Computed values

formula, symmetry, case, method, remark, result
NiAs-type TiSe, -, "Ru_Ti, 1/18 substitution", r2SCAN-L, doubtful: it includes the strain energy of another functional's geometry, energy of substitution 2.34 eV
Zr2In, C2/m, -, PET-MAD-S 1.6 (machine-learned potential), -, cell volume per atom 22.8 Å³/atom
CoCrS2Br2, P2_1/m, "isolated sheet, 2 ML", vdW-DF, -, net magnetic moment μ 0.50 Bohr magnetons per atom
Y2Ni3Cu(10-10) surface, P6_3/mmc, slab thickness = 13.2 Å, r²SCAN, -, avg. NN distance r_NN 2.582 angstrom; separation of the film's two opposite outermost atomic planes 12.12 angstrom; minimum distance between any two atoms 2.384 angstrom
Ag3Cu7, Pmmm, -, HSE12s, -, N(E) within ~0.2 eV of E_F 0.245 states/eV per atom
ordered CdS0.5Se0.25Te0.25, Amm2, "S_Te⁰, supercell size: 32 atoms, reference: pure elements", r²SCAN, -, formation energy E_f -0.65 eV
LaAu10Ag2, P-1, -, GGA-PBEsol, -, N(E) within ~0.4 eV of E_F 0.300 states/eV per atom
MgRuNiGa(110) surface, F-43m, slab thickness = 10.5 Å, BEEF-vdW, doubtful, N(E) within ~0.2 eV of E_F 0.656 states/eV per atom